Simulation summary

| crystal | case | method | remark | quadrupole coupling eQVzz/h of ⁹¹Zr [MHz] |
|---|---|---|---|---|
| monoclinic zirconia | F substitutional on O neighboring a N substitutional on O, charge -1, spin 1/2, on the O site with 4 Zr at a mean 2.21 Å and the O site with 3 Zr at a mean 2.09 Å, about C1 symmetry, nucleus: Zr with 6 O at 2.10 to 2.30 Å and 1 F at 2.18 Å, with the most spin | r2SCAN on HSE06 geometries | not checked against measurements | -18.6 |